DFT results

- α-In2Se3-type monolayer GaInSe3 (Se-Ga-Se-In-Se, bottom to top), polarization-flipped form with the fourfold metal on top, at the lattice of the polar form with the fourfold metal at the bottom: r²SCAN+rVV10 (remark: not checked against measurements) ΔE_tot w.r.t. the polar polymorph 460.90 meV per 5-atom cell, electrostatic potential difference (top vacuum minus bottom vacuum) 1.145 V